## LiAgSn2Si3As6 in I222, temperature: 300, bands: hse06, carriers: holes, doping: 19
r2SCAN's bands fitted to HSE06's (with spin-orbit coupling) results
band gap used in the calculation (HSE06 with spin-orbit coupling): 0.81 eV

## Cu2MgGeTe4 in I-42m, temperature: 600, bands: hse06, carriers: electrons, doping: 19
r2SCAN's bands fitted to HSE06's (with spin-orbit coupling) results
band gap used in the calculation (HSE06 with spin-orbit coupling): 0.69 eV

## Sr2MgBi2 in Cmc21, temperature: 600, bands: hse06, carriers: holes, doping: 19
r2SCAN's bands fitted to HSE06's (with spin-orbit coupling) results
band gap used in the calculation (HSE06 with spin-orbit coupling): 0.47 eV

## ordered InSb0.5P0.5 in I-42d
r2SCAN's bands fitted to HSE06's (with spin-orbit coupling) results
band gap used in the calculation (HSE06 with spin-orbit coupling): 0.69 eV

## BaGe2As2 in P42mc, temperature: 300, bands: hse06, carriers: holes, doping: 19
r2SCAN's bands fitted to HSE06's (with spin-orbit coupling) results
band gap used in the calculation (HSE06 with spin-orbit coupling): 0.70 eV

## TlGaTe2 in I4/mcm, temperature: 600, bands: hse06, carriers: electrons, doping: 19
r2SCAN's bands fitted to HSE06's (with spin-orbit coupling) results
band gap used in the calculation (HSE06 with spin-orbit coupling): 0.81 eV

## Cu4MgNb2Te8 in I-4m2, temperature: 600, bands: hse06, carriers: holes, doping: 19
r2SCAN's bands fitted to HSE06's (with spin-orbit coupling) results
band gap used in the calculation (HSE06 with spin-orbit coupling): 1.40 eV

## ordered Sn0.5Ge0.5Te in Cm, temperature: 900, bands: hse06, carriers: holes, doping: 19
r2SCAN's bands fitted to HSE06's (with spin-orbit coupling) results
band gap used in the calculation (HSE06 with spin-orbit coupling): 0.58 eV

## Hg3W4Mo2Se12 in C2/m, temperature: 600, bands: hse06, carriers: electrons, doping: 19
r2SCAN's bands fitted to HSE06's (with spin-orbit coupling) results
band gap used in the calculation (HSE06 with spin-orbit coupling): 0.88 eV

## Ag4CdSi2Te7 in C2, temperature: 600, bands: hse06, carriers: holes, doping: 19
r2SCAN's bands fitted to HSE06's (with spin-orbit coupling) results
band gap used in the calculation (HSE06 with spin-orbit coupling): 0.98 eV

## AgAuSiSe3 in Cc, temperature: 600, bands: hse06, carriers: electrons, doping: 19
r2SCAN's bands fitted to HSE06's (with spin-orbit coupling) results
band gap used in the calculation (HSE06 with spin-orbit coupling): 2.24 eV

## ZnRh2O4 spinel, temperature: 900, bands: hse06, carriers: electrons, doping: 19
r2SCAN's bands fitted to HSE06's (with spin-orbit coupling) results
band gap used in the calculation (HSE06 with spin-orbit coupling): 2.92 eV